Computed values

When a free-standing 0.47 nm thick (110) film of HfSi2 in Cmcm (8 atomic layers, both faces Si-terminated and cut 0.38 Å above the next Si layer) is calculated with DFT (r2SCAN), the density of states at the Fermi level is 0.395 states/(eV atom).
We ran G0W0@ωB97X-D3(BJ)//ωB97X-D3(BJ) on gaseous Hf(NEt2) (name: (diethylamido)hafnium) (remark: not checked against measurements) and found that its binding energy of occupied level 13 (counted from the highest, with levels of like energy grouped) is 18.8 eV, its binding energy of occupied level 14 (counted from the highest, with levels of like energy grouped) is 21.0 eV, its binding energy of occupied level 15 (counted from the highest, with levels of like energy grouped) is 22.9 eV, its binding energy of occupied level 16 (counted from the highest, with levels of like energy grouped) is 24.4 eV, its binding energy of occupied level 17 (counted from the highest, with levels of like energy grouped) is 27.3 eV and its binding energy of occupied level 18 (counted from the highest, with levels of like energy grouped) is 39.5 eV.
We ran detailed balance with unit sticking on optB88-vdW//rev-vdW-DF2 on adsorbed CH3 on the Mo–Si-terminated t-MoSi2(110) surface (t = tetragonal) (remark: the same calculation in rev-vdW-DF2 missed its lab check on binding energies) and found that its log10 of the desorption rate constant in s⁻¹ (200 °C) is -3.5, its log10 of the desorption rate constant in s⁻¹ (300 °C) is 0.1 and its log10 of the desorption rate constant in s⁻¹ (400 °C) is 2.5.
We ran G0W0@ωB97X-D3(BJ)//ωB97X-D3(BJ) on gaseous FeOBr2 (name: dibromooxoiron) (remark: not checked against measurements) and found that its binding energy of occupied level 1 (counted from the highest, with levels of like energy grouped) is 10.7 eV, its binding energy of occupied level 2 (counted from the highest, with levels of like energy grouped) is 10.8 eV, its binding energy of occupied level 3 (counted from the highest, with levels of like energy grouped) is 11.0 eV, its binding energy of occupied level 4 (counted from the highest, with levels of like energy grouped) is 11.1 eV, its binding energy of occupied level 5 (counted from the highest, with levels of like energy grouped) is 11.3 eV and its binding energy of occupied level 6 (counted from the highest, with levels of like energy grouped) is 11.4 eV.
We ran DFT (r2SCAN) on an O atom (bonded to 1 Ga and 2 Zn; 2.55 Å from the defect) at an O vacancy holding two H (charge +2; as one H on metal and a hydroxyl; the missing O was bonded to 2 Ga and 1 Zn; nearest metals Ga at 1.8 Å, Ga at 1.9 Å, Zn at 2.6 Å, Zn at 3.2 Å and Ga at 3.4 Å) in amorphous In-Ga-Zn-O (In:Ga:Zn = 1:3:6) (remark: not checked against measurements; a learned potential made the glass; without the cell's charged background, about 0.2 eV higher per unit of positive charge; with the core hole its sign may differ) and found that its initial-state O 1s binding-energy shift (relative to its element's mean in the defect-free film) is -0.23 eV and its initial-state O 1s binding-energy shift (relative to the same atom without the defect) is 0.26 eV.
When the reaction Zr(CH3NCH2)(N(CH3)2)* → Zr(N(CH3)2)* + CH3NCH2* on Al-terminated D023-ZrAl3(110) is calculated with optB88-vdW//rev-vdW-DF2 (remark: the same calculation in rev-vdW-DF2 missed its lab check), the activation barrier from the adsorbed reactant is 1.38 eV.
When a Zr atom (in Cl3Zr; bonded to 3 Cl, and to 2 Si of the surface) of reacted ZrCl4 (split into Cl3Zr (on Si) and Cl (on Si)) on bare Si(111), with adatoms and rest atoms (2×2) (θ = 0.65 nm⁻²) is calculated with r²SCAN ΔSCF on r²SCAN+rVV10 geometries (remark: its lab check passed, but had no case like this; the real surface's full reconstruction is left out; its calibration, in a metal, may not carry over; other products may be lower; less sure, as electrons probably drifted into a level that the hole pulls down; less sure for a transition metal in a compound), the core-level Zr 3d5/2 binding energy (from the vacuum level of the adsorbate-free surface, calibrated to one measured line) is 185.70 eV.
We ran r²SCAN on PBEsol geometries on S occupying an interstitial site at a ⟨100⟩ dislocation of edge character in molybdenum (Mo) in Im-3m (Burgers vector b = ⟨100⟩, ξ = ⟨011⟩, glide on (011), linear defect density of 1 per 8.9 Å) (remark: this method missed its lab check in other metals) and found that its binding energy to the dislocation (positive if they attract) is 6.23 eV.
We ran PBE0-D3(BJ)//ωB97X-D3(BJ) on the gas-phase dissociative ionization e⁻ + WCl5(OSiMe3) → WCl4(OSiMe3)⁺ + Cl + 2 e⁻ (remark: not checked against measurements) and found that its thermochemical threshold energy at 0 K is 10.00 eV.
We ran harmonic transition-state theory on r²SCAN+rVV10//rev-vdW-DF2 on the reaction SiH2I2* → SiHI2* + H* on Ni-terminated δ-Ni2Si(100) (b < a < c) with 22.9 Ni per nm² preadsorbed (slab area 1.05 × 10⁻¹⁴ cm² per cell) (remark: the same calculation in rev-vdW-DF2 missed its lab check on clean surfaces' barriers; may include the slab's own magnetism; an adsorbed state may be short-lived; the saddle is mainly another motion than the bond's breaking; further bonds break past the saddle) and found that its log10 of the backward rate constant in s⁻¹ (300 °C, per site at unit coverages) is -5.0.
We ran DD-r²SCAN on a native Al interstitial (Al_i) in alpha-aluminum(III) oxide in R-3c (μ_tot(q = 0) = 1 μB, μ_tot(q = -1) = 0 μB, q = 0 in a metastable atomic configuration) (remark: such values missed their lab check) and found that its vertical emission energy if radiative (electron capture at charge 0) is 0.13 eV, its vertical photoionization energy (electron release from charge -1) is 3.27 eV, its vertical emission energy if radiative (hole capture at charge -1) is 6.88 eV and its vertical photoionization energy (hole release from charge 0) is 10.02 eV.
We ran r²SCAN molecular dynamics on one impact of a neutral 25 eV F atom on bare monoclinic HfO2(-111) slab (θ = 0° from the surface normal, impact parameter b = 0.80 Å (O, depth 1.2 Å) and 1.59 Å (Hf, depth 1.2 Å), T_slab = 0 K, depth = 0 at the topmost host atom, negative above) (remark: one trajectory, not a mean) and found that its kinetic energy of the slab (at 22.1 fs) is 7.68 eV, its kinetic energy of the slab (at 29.5 fs) is 11.71 eV, its kinetic energy of the slab (at 52 fs) is 15.14 eV, its kinetic energy of the slab (at 120.3 fs) is 11.65 eV, its kinetic energy of the slab (at 194.5 fs) is 10.39 eV and its kinetic energy of the slab (at 276.8 fs) is 8.69 eV.
We ran HSE06-D3(BJ)//r²SCAN+rVV10 on the ligand transfer F* + NbCl5 → Cl* + NbFCl4, which hands Cl to a top Zr atom (originally bonded to 5 F and 3 O) on fluorinated (-111)-oriented slab of monoclinic ZrO2 with 18.0 × 10¹⁴ fluorine atoms per cm² (periodic surface cell, 1.33 nm² in area) (remark: not checked against measurements; the starting site has a lower form; the surface is metastable, as it has a lower form) and found that its adsorption energy before reaction (negative if bound) is -0.94 eV, its reaction energy (from the separated reactants to the adsorbed products, before desorption) is -0.49 eV and its reaction energy (from the separated reactants to the separated products, in the surface's lowest form found) is 0.14 eV.
When a Ga atom (with a share of the trapped electrons; neighbours O at 1.84, 1.89 and 1.96 Å; nearest metal Zn at 2.52 Å; 1.59 Å from the defect) at an O vacancy holding one H (charge -1; as H on metal; the missing O was bonded to 1 Ga and 2 Zn; nearest metals Zn at 1.4 Å, Ga at 1.6 Å, Zn at 2.3 Å, Zn at 3.2 Å and Zn at 3.3 Å) in a-GaZnO (Ga:Zn = 1:2) is calculated with LAK ΔSCF on r²SCAN geometries (remark: not checked against measurements; a learned potential made the glass; metals trap two of the electrons, and in HSE06 such forms are almost never as stable as charge +1; without the cell's charged background, about 0.2 eV higher per unit of positive charge), the core-level Ga 2p binding-energy shift (relative to its element's mean in the defect-free film) is -1.01 eV.
When the Hf–vacancy complex (Hf_Al–V_N) in w-aluminium nitride (charge 0, spin 1, about Cs symmetry, nucleus: Al with 3 N at 1.89 to 1.92 Å, 2.84 Å from the atom with the most spin) is calculated with DD-PBE0 on HSE06 geometries, the quadrupole coupling eQVzz/h of ²⁷Al is 6.58 MHz and the net spin on the atom (in its Voronoi cell) is 0.220 electrons.
When cleavage of oxygen from surface-bound HCO, with CH and O both staying adsorbed, on Ni2Al3(10-11) terminated by aluminum is calculated with rev-vdW-DF2 (remark: this method missed its lab check), the activation barrier from the adsorbed reactant is 0.72 eV.